Q: What does r²SCAN+rVV10 on r²SCAN geometries give for an extra Y atom in amorphous Si3N4 (charge +2, Fermi level at mid-gap, mean over cells' lowest sites) (remark: not checked against measurements; a learned potential made the glass; the guest binds to a flaw of the glass in some cells; charge or spin leaves the guest in some cells; the glass settled further in some cells)?
A: The solution energy (against bulk Y) is -1.10 eV.

Task: estimate the r²SCAN+rVV10 result for initially bare Ag(111), after adsorbing 10.4 O per nm² (0.86 nm² cell) (remark: a rebuilt layer, which a real surface needn't reach).
Answer: mean Bader charge before the modification (lifted surface Ag bonded to 2 O of the added atoms) -0.02 e, mean Bader charge after the modification (lifted surface Ag bonded to 2 O of the added atoms) 0.55 e, mean length of the intact back bonds to Ag before the modification (lifted surface Ag bonded to 2 O of the added atoms) 2.883 Å and mean length of the intact back bonds to Ag after the modification (lifted surface Ag bonded to 2 O of the added atoms) 2.944 Å

Q: What does r²SCAN on HSE06 geometries give for a defect pair of La incorporated on the Zr sublattice and a vacancy on the O sublattice in monoclinic ZrO2 (No. 14) (charge -2, spin 1/2, on the O site with 3 Zr at a mean 2.09 Å, about C1 symmetry, nucleus: La with 7 O at 2.26 to 3.16 Å, part of the defect, 3.57 Å from the atom with the most spin) (remark: hardly checked against measurements for such a metal; the isotropic part lacks core polarization)?
A: The isotropic ¹³⁹La hyperfine coupling a is 6.95 MHz and the axial ¹³⁹La hyperfine coupling b (A∥ = a + 2b) is 6.58 MHz.

Q: What does DFT (r2SCAN) give for a Ga atom (bonded to 5 O; 3.88 Å from the defect) at an O vacancy holding one H (charge +1; as H on metal; the missing O was bonded to 2 Ga and 1 Zn; nearest metals Ga at 1.7 Å, Zn at 1.8 Å, Ga at 3.0 Å, Zn at 3.3 Å and Ga at 3.5 Å) in a-GaZnO (Ga:Zn = 2:1) (remark: such values missed their lab check; a learned potential made the glass)?
A: The quadrupole coupling C_Q of ⁷¹Ga is -8.3 MHz and the field-gradient asymmetry η is 0.64.

Task: estimate the BEEF-vdW on rescaled rev-vdW-DF2 geometries result for outward diffusion of O at the Pd(111) surface (the most weakly bound atom of an adsorbed layer of 10.1 O atoms/nm² (6 per cell), with the others left on the surface, from its most stable site up to 2.15 Å deep to that on the surface) (remark: not checked against measurements; a host atom moved far off its site; metastable, as a structure with a displaced host atom lies lower; the highest saddle may be that of a move along the surface; the saddle leads to a state with another adatom moved).
Answer: overall barrier (without zero-point energy) 0.81 eV

Q: What does PBE0-D3(BJ)//ωB97X-D3(BJ) give for the gas-phase reaction of NbF5 with CH3C(O)OH to form Nb(CH3C(O)O)F4 by proton transfer and HF elimination (remark: the same calculation in ωB97M-V missed its lab check on activation energies; the saddle lies below the separated products)?
A: The activation enthalpy at 298 K (from separated reactants, singlet path) is -5.6 kJ/mol.

Q: What does DFT (PBEsol) give for randomly placed Hf atoms on Al sites in tetragonal Cu-Al compound CuAl2 (No. 140) (11.9 defects per 100 lattice sites, i.e. 18% of the Al sublattice)?
A: The typical distance from Hf to the nearest Hf is 3.12 Å, the typical distance from Hf to the nearest Cu is 2.68 Å, the typical distance from Hf to the nearest Al is 2.82 Å, the typical distance from Cu to the nearest Cu is 2.43 Å, the typical distance from Cu to the nearest Al is 2.48 Å and the typical distance from Al to the nearest Al is 2.72 Å.

Task: estimate the PBEsol on r²SCAN+rVV10 geometries result for NaCl-type MgO supercell (16 f.u.) with 2 Y substituting for Mg and 1 Mg vacancy (stress-free C2 cell, most stable ordering found, pseudocubic frame with a ≤ b ≤ c) (remark: not checked against measurements).
Answer: mean Born effective charge of O along a -2.09 e, mean Born effective charge of O along b -2.08 e and mean Born effective charge of O along c -2.08 e